Simulation summary

Formula  Symmetry  Functional  Result
ScMg<sub>2</sub>Ag<sub>3</sub>  P4/mmm  DFT (r2SCAN)  scandium 3d occupation number per atom 1.9; barycentre of the filled part of the Sc 3d band referenced to the Fermi energy -1.76 eV; silver 4d occupation number per atom 9.8; barycentre of the filled part of the Ag 4d band referenced to the Fermi energy -5.35 eV
Ag3ThBr2Cl6  C2/m  r²SCAN+rVV10  silver 4d occupation number per atom 9.8; barycentre of the filled part of the Ag 4d band referenced to the Fermi energy -2.64 eV; thorium 6d occupation number per atom 2.0; thorium 5f occupation number per atom 0.6; barycentre of the filled part of the Th 5f band referenced to the Fermi energy -2.38 eV; bromine 4p occupation number per atom 5.4
RbK2IF8  I-4m2, tetragonal  DFT (r2SCAN)  rubidium 4p occupation number per atom 6.0; occupied Rb 4p band centre relative to the VBM -7.31 eV; potassium 3p occupation number per atom 6.0; occupied K 3p band centre relative to the VBM -10.24 eV; iodine 5p occupation number per atom 1.8; occupied I 5p band centre relative to the VBM -5.67 eV
La<sub>5</sub>Sn<sub>3</sub>  P6<sub>3</sub>/mcm  DFT (r2SCAN)  lanthanum 5d occupation number per atom 2.0; barycentre of the filled part of the La 5d band referenced to the Fermi energy -1.43 eV; lanthanum 4f occupation number per atom 0.1; barycentre of the filled part of the La 4f band referenced to the Fermi energy -1.08 eV; tin 5s occupation number per atom 1.4; barycentre of the filled part of the Sn 5s band referenced to the Fermi energy -6.86 eV